First-principles data

According to HSE06, Cl_i in c-BAs (remark: a lower state may be missing; not converged with the cell's size; this method missed its lab check on levels) has a zero-phonon transition energy for hole capture by the q = -1 defect of 1.29 eV, a Franck-Condon shift d_FC for capture of a hole by a center of charge -1 of 0.19 eV, a mean phonon energy of the q → q + 1 hole-capture transition with q = -1 of 47 meV, a lower-bound Huang-Rhys factor for capture of a hole by the defect with charge -1 of 3.9, a classical activation energy for non-radiative capture of a hole by the defect with charge -1 of 1.66 eV and a PL peak position for radiative hole capture by the -1 charge state of 1.11 eV.
At the DD-RSH-CAM level, Sn_C in 3C-SiC (F-43m, cubic) shows a zero-phonon line (ZPL) for electron capture at q = +1 of 1.34 eV, a relaxation energy for electron capture in charge state +1 of 0.38 eV, a mean phonon energy of the q → q − 1 electron-capture transition with q = +1 of 81 meV, a lower bound on the electron–phonon coupling strength (Huang–Rhys S) for electron capture at defect charge +1 of 4.7, a classical electron capture barrier ΔE_b (initial charge +1) of 0.61 eV and an emission peak energy for radiative electron capture in charge state +1 of 0.96 eV.
According to DD-RSH-CAM, Re on Si's site in GeSi3 (P-4m2) (an ordered alloy, on the 1c site with 4 Si neighbours at a mean 2.36 Å) (remark: this method missed its lab check on levels) has a zero-phonon line (ZPL) for electron capture at q = 0 of 0.59 eV, a relaxation energy for electron capture in charge state 0 of 0.05 eV, an emission peak energy for radiative electron capture in charge state 0 of 0.54 eV and a FWHM at 300 K of the luminescence from electron capture by a centre of charge 0 of 0.12 eV.
At the DD-RSH-CAM level, Ti_Ga in GaAl7N8 (Cm, monoclinic) (atomically ordered alloy) (remark: this method missed its lab check on levels) shows a zero-phonon transition energy for hole capture by the q = 0 defect of 3.87 eV, a Franck-Condon shift d_FC for capture of a hole by a center of charge 0 of 0.91 eV, a mean phonon energy of the q → q + 1 hole-capture transition with q = 0 of 89 meV, a lower-bound Huang-Rhys factor for capture of a hole by the defect with charge 0 of 10.2, a classical activation energy for non-radiative capture of a hole by the defect with charge 0 of 2.44 eV and a PL peak position for radiative hole capture by the 0 charge state of 2.97 eV.
According to r2SCAN with HSE06 band edges, Zn_i in sapphire (Al2O3) (remark: a lower state may be missing) has a zero-phonon transition energy for hole capture by the q = 0 defect of 6.57 eV, a Franck-Condon shift d_FC for capture of a hole by a center of charge 0 of 1.63 eV, a mean phonon energy of the q → q + 1 hole-capture transition with q = 0 of 77 meV, a lower-bound Huang-Rhys factor for capture of a hole by the defect with charge 0 of 21.1, a classical activation energy for non-radiative capture of a hole by the defect with charge 0 of 3.75 eV and an emission linewidth at 300 K for hole capture by the 0 charge state of 0.88 eV.
According to HSE06, Ni_Al in ScAl7N8 (Cm, monoclinic) (ordered alloy, Wyckoff position 2a, coordinated by 4 N at an average distance of 1.91 Å) (remark: this method missed its lab check on levels) has a zero-phonon line (ZPL) for electron capture at q = 0 of 3.33 eV, a relaxation energy for electron capture in charge state 0 of 0.70 eV, a mean phonon energy of the q → q − 1 electron-capture transition with q = 0 of 84 meV, a lower bound on the electron–phonon coupling strength (Huang–Rhys S) for electron capture at defect charge 0 of 8.4, a classical electron capture barrier ΔE_b (initial charge 0) of 2.44 eV and an emission peak energy for radiative electron capture in charge state 0 of 2.62 eV.
According to HSE06, Na_Al in normal spinel MgAl2O4 has a zero-phonon line (ZPL) for electron capture at q = -1 of 5.55 eV, a relaxation energy for electron capture in charge state -1 of 1.25 eV, a mean phonon energy of the q → q − 1 electron-capture transition with q = -1 of 74 meV, a lower bound on the electron–phonon coupling strength (Huang–Rhys S) for electron capture at defect charge -1 of 16.8, a classical electron capture barrier ΔE_b (initial charge -1) of 3.70 eV and an emission peak energy for radiative electron capture in charge state -1 of 4.30 eV.
At the HSE06 level, Be on Al's site in InAl7N8 (Cm) (an ordered alloy, on the 4b site with 4 N neighbours at a mean 1.89 Å) (remark: not checked against measurements) shows a zero-phonon line (ZPL) for electron capture at q = 0 of 3.55 eV, a relaxation energy for electron capture in charge state 0 of 1.14 eV, a mean phonon energy of the q → q − 1 electron-capture transition with q = 0 of 62 meV, a lower bound on the electron–phonon coupling strength (Huang–Rhys S) for electron capture at defect charge 0 of 18.3, a classical electron capture barrier ΔE_b (initial charge 0) of 1.28 eV and an emission peak energy for radiative electron capture in charge state 0 of 2.41 eV.
At the HSE06 level, Ag on Al's site in zinc-blende AlAs (F-43m) (remark: may be too deep) shows a zero-phonon line (ZPL) for electron capture at q = -1 of 0.98 eV, a relaxation energy for electron capture in charge state -1 of 0.17 eV, a mean phonon energy of the q → q − 1 electron-capture transition with q = -1 of 40 meV, a lower bound on the electron–phonon coupling strength (Huang–Rhys S) for electron capture at defect charge -1 of 4.2, a classical electron capture barrier ΔE_b (initial charge -1) of 0.99 eV and an emission peak energy for radiative electron capture in charge state -1 of 0.82 eV.
At the HSE06 level, interstitial Ti in h-BN (P63/mmc) (remark: a lower state may be missing; this method missed its lab check on levels) shows a zero-phonon line (ZPL) for electron capture at q = +2 of 3.90 eV, a relaxation energy for electron capture in charge state +2 of 0.30 eV, a mean phonon energy of the q → q − 1 electron-capture transition with q = +2 of 133 meV, a lower bound on the electron–phonon coupling strength (Huang–Rhys S) for electron capture at defect charge +2 of 2.3, a classical electron capture barrier ΔE_b (initial charge +2) of 10.70 eV and an emission peak energy for radiative electron capture in charge state +2 of 3.60 eV.
At the HSE06 level, Br_Te in trigonal Te (remark: an unsure finite-size correction; a charge may not be stable; this method missed its lab check on levels) shows a zero-phonon transition energy for hole capture by the q = 0 defect of 0.48 eV, a Franck-Condon shift d_FC for capture of a hole by a center of charge 0 of 0.34 eV, a mean phonon energy of the q → q + 1 hole-capture transition with q = 0 of 9 meV, a lower-bound Huang-Rhys factor for capture of a hole by the defect with charge 0 of 38.2 and a classical activation energy for non-radiative capture of a hole by the defect with charge 0 of 0.02 eV.
According to r2SCAN with HSE06 band edges, Cu_Hf in HfZrO4 (P-1, triclinic) (atomically ordered alloy) (remark: this method missed its lab check on levels) has a zero-phonon line (ZPL) for electron capture at q = -1 of 3.47 eV, a relaxation energy for electron capture in charge state -1 of 0.94 eV, a mean phonon energy of the q → q − 1 electron-capture transition with q = -1 of 52 meV, a classical electron capture barrier ΔE_b (initial charge -1) of 1.71 eV and a FWHM at 300 K of the luminescence from electron capture by a centre of charge -1 of 0.59 eV.
According to DD-RSH-CAM, Mn_i in ZnInGaO4 (R3m, rhombohedral) (remark: a lower state may be missing; the guest may have taken a host atom's site; this method missed its lab check on levels) has a zero-phonon line (ZPL) for electron capture at q = +3 of 2.29 eV and a relaxation energy for electron capture in charge state +3 of 1.63 eV.
According to HSE06, C_Ga in zinc-blende GaP (remark: a charge may not be stable; this method missed its lab check on levels) has a zero-phonon transition energy for hole capture by the q = 0 defect of 1.18 eV, a Franck-Condon shift d_FC for capture of a hole by a center of charge 0 of 0.83 eV, a mean phonon energy of the q → q + 1 hole-capture transition with q = 0 of 19 meV, a lower-bound Huang-Rhys factor for capture of a hole by the defect with charge 0 of 44.1 and a classical activation energy for non-radiative capture of a hole by the defect with charge 0 of 0.04 eV.
At the DD-RSH-CAM level, Bi_Si in alpha-quartz SiO2 (P3221, trigonal) (remark: this method missed its lab check on levels) shows a zero-phonon line (ZPL) for electron capture at q = 0 of 5.80 eV, a relaxation energy for electron capture in charge state 0 of 1.72 eV, a mean phonon energy of the q → q − 1 electron-capture transition with q = 0 of 85 meV, a classical electron capture barrier ΔE_b (initial charge 0) of 2.43 eV, an emission peak energy for radiative electron capture in charge state 0 of 4.09 eV and a FWHM at 300 K of the luminescence from electron capture by a centre of charge 0 of 0.93 eV.
According to r2SCAN with HSE06 band edges, interstitial P in alpha-Ga2O3 (R-3c) (remark: a lower state may be missing; an unsure finite-size correction) has a zero-phonon transition energy for hole capture by the q = +4 defect of 2.36 eV and a Franck-Condon shift d_FC for capture of a hole by a center of charge +4 of 2.01 eV.